Calculated properties

Crystal; Space group; System; Functional; Remark; Formation energy from the elements [eV per atom]; observed
hexagonal BiCd2; P-6m2; -; MACE-MPA-0 (machine-learned potential); -; 0.09; -
monoclinic TiZr2HfN4; C2/m; -; vdW-DF-cx; doubtful: it includes the strain energy of another functional's geometry; -2.16; -
cubic indium(III) nitride (InN); F-43m; -; optB88-vdW; -; -0.18; InN (wurtzite, P63mc): formation enthalpy = -4.6 kcal/mol (298 K)
trigonal TiZrN2; P-3m1; -; MS2; doubtful: it includes the strain energy of another functional's geometry; -1.52; -
orthorhombic Hg4SeTe2S; Aem2; -; PBEsol; -; -0.14; -
Sn2LaNbO6; Fm-3m; -; r2SCAN; doubtful: it includes the strain energy of another functional's geometry; -2.07; -
GeSi2C2Sn; P3m1; -; LDA; doubtful: it includes the strain energy of another functional's geometry; 0.09; -
ScSn3Si4; Pm-3m; -; MACE-MPA-0 (machine-learned potential); -; 0.21; -
cubic Sn3MnTe4; Pm-3m; -; PET-OMat-S (machine-learned potential); -; -0.19; -
rhombohedral AuCd2Ag4Pd; R-3m; -; MACE-MPA-0 (machine-learned potential); -; -0.10; -
hexagonal boron phosphide (BP); P-6m2; initial structure: WC type; LDA; -; 0.83; BP (cubic, F-43m): formation enthalpy = -27.6 kcal/mol (298 K)
tetragonal Ni2CoGe6; I4/mmm; -; PET-OMat-S (machine-learned potential); -; -0.17; -